Calculated properties

pyrite CuS2, neutral Cu antisite on the S site (Cu_S), supercell of 24 atoms, under sulfur-rich conditions by DFT (r2SCAN) → E_form 1.83 eV
Mg2Rh4SnGe (magnesium rhodium tin germanide) in P4/mmm, neutral C at an interstitial site (C_i), pure-element reservoirs, 32-atom supercell by PET-OMat-S (machine-learned potential) → E_form 3.05 eV
Ba2SnTe3 in P-3m1, neutral Te vacancy (next to 6 Ba), 24-atom cell, from the pure elements by MACE-MPA-0 (machine-learned potential) → E_form 3.07 eV
ScPt7 in Fm-3m, neutral O interstitial, 32-atom cell, Pt-rich by DFT-PBEsol → E_form 1.00 eV
Cu7Ge (copper germanide) in Fm-3m, neutral Ge monovacancy (V_Ge), supercell of 32 atoms, under germanium-rich conditions by DFT-PBEsol → E_form 1.47 eV
Zr-Ni-Ga compound ZrNi4Ga in F-43m, neutral Zr antisite on the Ni site (Zr_Ni), pure-element reservoirs, 24-atom supercell by SCAN (remark: doubtful: it includes the strain energy of another functional's geometry) → E_form 1.04 eV
Ge8SSe6Te in P1, neutral Te interstitial, 32-atom cell, from the pure elements by DFT-PBEsol (remark: doubtful) → E_form 2.48 eV
Ca2Pt3PdGe4 (calcium platinum palladium germanide) in P-4m2, neutral Pd antisite on the Pt site (Pd_Pt) (4-fold site), pure-element reservoirs, 30-atom supercell by PET-MAD-S 1.6 (machine-learned potential) → E_form 0.26 eV